Computed values

- N$_2$OSiTi in Cc: DFT-PBEsol (remark: without LO-TO splitting) ω$_{max}$(Γ) 949 cm^-1
- AsGa$_3$P$_3$Sb in R3m: PET-OMat-S (machine-learned potential) (remark: without LO-TO splitting) ω$_{max}$(Γ) 346 cm^-1